formula, symmetry, theory, shear modulus [GPa], elastic modulus (E) [GPa], lateral contraction ratio ν, density [g cm⁻³], bulk modulus −V(∂P/∂V) [GPa], universal anisotropy index A^U
TiBe2Ca3Si2As6O20, P-3c1, r2SCAN, 39.3, 98.5, 0.25, 3.66, 65.8, 0.51
AgSc6Te2, P-62m, r2SCAN, 42.7, 108, 0.26, 5.15, 74.3, 0.21